{"compound": "monoclinic HfO2", "space_group": "#14", "system": "scandium incorporated on the hafnium sublattice, charge +1, spin 1, about C1 symmetry, nucleus: O with 3 Hf at 2.04 to 2.14 Å, 2.71 Å from the atom with the most spin", "method": "r2SCAN on HSE06 geometries", "remark": "a lower, rearranged state exists; in a test radical the isotropic part was over 25% off the all-electron value", "isotropic part of the ¹⁷O hyperfine tensor [MHz]": -4.45, "axial component of the ¹⁷O hyperfine tensor, (A∥ − A_iso)/2 [MHz]": -4.46}
{"compound": "monoclinic Ga2O3", "system": "zinc–magnesium defect pair (Zn_Ga–Mg_Ga), minimum-energy configuration at every charge state", "method": "DFT-HSE06", "remark": "the supercell may bias an open shell's anisotropy; not checked against measurements", "dE_f/dε_∥ ((001) biaxial strain, tension positive, charge state -1, E_F = E_VBM) [meV/%]": -139, "strain sensitivity of the charged-state formation energy at the VBM, q = -1, uniaxial tensile stress along [100], signed per unit tensile strain [meV/%]": -51}
{"compound": "2D α-In2Se3-like AlInSe2Te with the bottom-to-top atomic sequence Se-Al-Te-In-Se", "system": "AbCaB structure with sixfold metals and centred central anion on the polar form's lattice, measured from the polar form whose fourfold metal lies below", "method": "DFT-PBEsol", "remark": "not checked against measurements; rough, as the gap is nearly or fully closed; the gap closes away from the polar form, so it's sensitive to the k-mesh; the polar form is unstable", "E − E_polar [meV per 5-atom cell]": -99.85}
{"compound": "α-cristobalite SiO2(101) with 4.9 single silanols per nm²", "system": "surface O atom (bonded to Si, and to Si of the adsorbate; 0.1 Å above the adsorbate-free surface's top heavy atom) beside the adsorbed product of the step O-SiH(NMe2)2* + NH3 → O-SiH(NH2)(NMe2)* + HNMe2 (earlier: SiH(NMe2)3 binds at O-H and loses NMe2 as HNMe2), coverage 0.61 per nm²", "method": "r2SCAN ΔSCF on r2SCAN+rVV10 geometries", "remark": "its lab check passed, but had no case like this; the product may have lower forms", "binding energy E_b of the oxygen 1s level with respect to the vacuum level of the surface without adsorbates (calibrated to one measured line) [eV]": 537.96, "O 1s BE shift from the substrate signal [eV]": -0.01, "initial-state part of BE(O 1s) − BE(substrate O 1s) [eV]": -0.06, "final-state term of ΔE_B(O 1s) relative to the substrate peak [eV]": 0.05}
{"compound": "reaction Ru(cyclo[C(CHCH3)CHCHCHCH])(EtCp)* → Ru(EtCp)* + cyclo[C(CHCH3)CHCHCHCH]* on Ru(0001)", "method": "harmonic transition-state theory on rev-vdW-DF2", "remark": "this method missed its lab check on barriers; an adsorbate's ring lies on the surface, and has nearly left its metal", "log10(k_f/s⁻¹) at 200 °C": 12.1, "log10(k_f/s⁻¹) at 300 °C": 12.3, "log10(k_f/s⁻¹) at 400 °C": 12.5}
{"compound": "amorphous 1:3:2 indium-gallium-zinc oxide", "system": "O atom (of a hydroxyl; neighbours Ga at 1.88 Å (which has 5 O), Zn at 2.10 Å (5 O); H at 0.971 Å; 0.97 Å from the defect) at an O vacancy holding two H (charge +2; as one H on metal and a hydroxyl; the missing O was bonded to 1 Ga and 3 Zn; nearest metals Zn at 1.8 Å, Zn at 1.9 Å, Ga at 2.2 Å, Zn at 2.9 Å and Ga at 3.3 Å)", "method": "HSE06 ΔSCF on r2SCAN geometries", "remark": "a learned potential made the glass; without the cell's charged background, about 0.2 eV higher per unit of positive charge", "O 1s BE shift vs. mean O BE of the defect-free film [eV]": 0.76}
{"compound": "H at the coincidence interface of W(001) with TiN(001)", "system": "one solute atom per 0.80 nm², matched at 8:9 surface cells, rotated by 45°, TiN strained by -0.2% and -0.2%", "method": "DFT-PBEsol", "remark": "the same calculation in r2SCAN missed its lab check; an idealized interface, with no sites tried inside the TiN", "Rice-Wang change in work of separation per solute atom, solute on the TiN fracture surface (negative if embrittling) [eV]": 0.78}
{"compound": "RuAl (110) surface, bare before adsorption, with 12.0 × 10¹⁴ Cl atoms/cm² adsorbed", "system": "lateral cell area of 1.00 nm²", "method": "r2SCAN+rVV10", "remark": "a rebuilt layer, which a real surface needn't reach; from a provisional projection; r2SCAN+rVV10's magnetism here may be an artefact", "mean ICOHP(Cl–Ru) for added Cl with 1 Al and 1 Ru neighbours [eV]": -1.68, "mean chlorine–ruthenium bond order ICOBI for newly added chlorine bonded to 1 aluminum and 1 ruthenium": 0.26, "mean Al–Cl ICOHP for added Cl bonded to 1 Al and 1 Ru [eV]": -5.60, "average Cl–Al bond order (ICOBI) for added Cl coordinated to 1 Al and 1 Ru": 0.64}